a-InGaZnO4 (low density, 5.53 g/cc), O atom (bonded to 2 In and 1 Ga; to 2 In and 2 Ga without the defect; 2.53 Å from the defect) at an O vacancy (charge +2; the missing O was bonded to 1 In and 2 Ga; nearest metals In at 2.1 Å, Ga at 2.6 Å, Ga at 2.6 Å, In at 3.3 Å and Zn at 3.4 Å) by HSE06 on r2SCAN geometries (remark: such values missed their lab check; a learned potential made the glass) -> ¹⁷O NMR quadrupolar coupling parameter C_Q 5.71 MHz